Simulation summary

formula	space group	system	functional	remark	result
Zn4SeS3	P-43m, no. 215	substitutional F on the S site, alloy with ordered site occupancies	HSE06	the host's gap may be too narrow; this method missed its lab check	transition level above valence band (+1/-1) 2.32 eV; transition level below conduction band (+1/-1) 0.72 eV
monoclinic zirconium oxide	P21/c, no. 14	complex of the H interstitial and substitutional Nb on the Zr site, lowest-energy configuration for each charge state	DD-r2SCAN	not checked against measurements	transition level above valence band (0/-1) 4.59 eV; pressure coefficient of the transition level's height above the valence band (0/-1) 26 meV/GPa; pressure coefficient of the transition level's depth below the conduction band (0/-1) -24 meV/GPa
an extra Mg atom in amorphous Y2O3	-	mean over cells' lowest sites	r2SCAN+rVV10 on r2SCAN geometries	not checked against measurements; a learned potential made the glass; charge or spin leaves the guest in some cells; a charge between them is left out, as it didn't stay on the guest	transition level above valence band (+2/0) 3.72 eV
bixbyite lanthanum(III) oxide	-	Pd interstitial	r2SCAN with HSE06 band edges	a lower state may be missing; less sure for a partly filled d or f shell; r2SCAN misplaces the host's 4f levels; a charge may not be stable; the host's gap may be too narrow	transition level above valence band (+3/+2) 1.09 eV; transition level below conduction band (+3/+2) 3.83 eV
hafnium orthosilicate	I41/amd, no. 141	substitutional Bi on the Hf site, net magnetization 0 μB (q = +1), 1 μB (q = 0)	HISS	this method missed its lab check	transition level above valence band (+1/0) 2.45 eV; transition level below conduction band (+1/0) 5.76 eV
4H-carborundum	-	complex of substitutional vanadium on the Si site and substitutional F on the C site, lowest-energy configuration for each charge state	r2SCAN	its two charges lie on unlike sites or axes; not checked against measurements	transition level above valence band (+2/0) 1.11 eV; pressure coefficient of the transition level's height above the valence band (+2/0) 3 meV/GPa; pressure coefficient of the transition level's depth below the conduction band (+2/0) -1 meV/GPa
zinc telluride	-	missing Zn atom, net magnetization 1 μB (q = -1), 0 μB (q = -2)	DD-r2SCAN	-	transition level above valence band (-1/-2) 0.55 eV; transition level below conduction band (-1/-2) 1.94 eV
HfZrO4	Pc	Sr on Hf's site next to interstitial H, an ordered alloy, in its lowest form at each charge	r2SCAN	not checked against measurements	transition level above valence band (-1/-3) 3.22 eV; pressure coefficient of the transition level's height above the valence band (-1/-3) 8 meV/GPa; pressure coefficient of the transition level's depth below the conduction band (-1/-3) 5 meV/GPa
MgZn3Se4	P-43m	Sn on Se's site, an ordered alloy	HSE06	the host's gap may be too narrow	transition level above valence band (0/-1) 1.91 eV; transition level below conduction band (0/-1) 0.73 eV
beta-trisilicon tetranitride	P63/m, no. 176	complex of substitutional Hf on the Si site and substitutional C on the Si site, net magnetization 0 μB (q = -2), 1 μB (q = -3)	DD-r2SCAN	it has rearranged away from the named sites	transition level above valence band (-2/-3) 5.19 eV; transition level below conduction band (-2/-3) 1.76 eV
o-hafnium dioxide	Pca21, no. 29	complex of the H interstitial and substitutional Ti on the Hf site, lowest-energy configuration for each charge state	r2SCAN	not checked against measurements	transition level above valence band (0/-2) 3.49 eV; pressure coefficient of the transition level's height above the valence band (0/-2) 11 meV/GPa; pressure coefficient of the transition level's depth below the conduction band (0/-2) 0 meV/GPa
α-arsenic(III) selenide	-	substitutional Pt on the As site, occupying 4e with 3 Se neighbours at an average 2.42 Å	HSE06	spin-orbit coupling matters here, and is left out; less sure for a partly filled d or f shell; a charge may not be stable	transition level above valence band (-1/-2) 1.63 eV; transition level below conduction band (-1/-2) 0.40 eV; transition level above valence band (-2/-3) 1.67 eV; transition level below conduction band (-2/-3) 0.36 eV
cubic zinc(II) sulfide	-	substitutional F on the S site	DD-RSH-CAM	this method missed its lab check	transition level above valence band (+1/-1) 3.06 eV; transition level below conduction band (+1/-1) 1.03 eV
quartz (silicon dioxide)	P3221, no. 154	complex of substitutional P on the Si site and substitutional C on the O site, net magnetization 2 μB (q = +1), 1 μB (q = 0)	HISS	this method missed its lab check	transition level above valence band (+1/0) 4.03 eV; transition level below conduction band (+1/0) 4.94 eV
zinc-blende GaAs	F-43m	Si on As's site next to Si on As's site, in its lowest form at each charge	DD-r2SCAN	-	transition level above valence band (0/-1) 0.12 eV; pressure coefficient of the transition level's height above the valence band (0/-1) 1 meV/GPa; pressure coefficient of the transition level's depth below the conduction band (0/-1) 113 meV/GPa
aluminium nitride	-	complex of a missing Al atom and substitutional C on the N site, total magnetic moment 0 μB for q = -2 and 1 μB for q = -3, metastable configuration at q = -2	DD-r2SCAN	a lower electronic state was found; the pair isn't bound at some charges	transition level above valence band (-2/-3) 3.46 eV; transition level below conduction band (-2/-3) 3.18 eV
Ge4Se3S	P-1, no. 2	Mo interstitial, alloy with ordered site occupancies	DD-RSH-CAM	a lower state may be missing; less sure for a partly filled d or f shell; this method missed its lab check	transition level above valence band (+3/+2) 0.58 eV; transition level below conduction band (+3/+2) 0.84 eV; transition level above valence band (+2/0) 0.72 eV; transition level below conduction band (+2/0) 0.70 eV
Ti on W's site in free-standing monolayer WS2 (2H) under 2% biaxial tension	-	-	r2SCAN+rVV10	such values missed their lab check	transition level above valence band (-1/-2) 1.67 eV; transition level below conduction band (-1/-2) -0.20 eV; transition level relative to the vacuum level (-1/-2) -4.14 eV
fluorite cerium(IV) oxide	-	substitutional Gd on the Ce site	r2SCAN with HSE06 band edges	r2SCAN misplaces the host's 4f levels; the host's gap may be too narrow; the carriers probably lie mostly on the host's atoms; this method missed its lab check	transition level above valence band (+2/+1) 0.81 eV; transition level below conduction band (+2/+1) 2.81 eV; transition level above valence band (+1/-1) 0.84 eV; transition level below conduction band (+1/-1) 2.78 eV
tausonite (strontium titanium oxide)	-	substitutional In on the Ti site	HSE06	the host's gap is unsure; set by a bond between the host's own atoms, which hardly bind the guest; not checked against measurements	transition level above valence band (+1/-1) 0.52 eV; transition level below conduction band (+1/-1) 2.81 eV
rutile stannic oxide	-	substitutional Rh on the Sn site, net magnetization 1 μB (q = 0), 0 μB (q = -1)	HISS	this method missed its lab check	transition level above valence band (0/-1) 2.51 eV; transition level below conduction band (0/-1) 1.54 eV
cubic Y2O3	Ia-3	Sr on Y's site, on the 8a site with 6 O neighbours at a mean 2.28 Å	DD-RSH-CAM	the host's gap may be too wide; this method missed its lab check	transition level above valence band (+1/-1) 1.93 eV; transition level below conduction band (+1/-1) 5.15 eV
PbZrO3	Pbam	interstitial Ru	r2SCAN with HSE06 band edges	a lower state may be missing; less sure for a partly filled d or f shell; the host's gap is unsure	transition level above valence band (0/-2) 3.15 eV; transition level below conduction band (0/-2) 0.71 eV
ferroelectric LN	-	substitutional Ca on the Nb site	HSE06	the host's gap is unsure	transition level above valence band (+1/-3) 1.73 eV; transition level below conduction band (+1/-3) 3.40 eV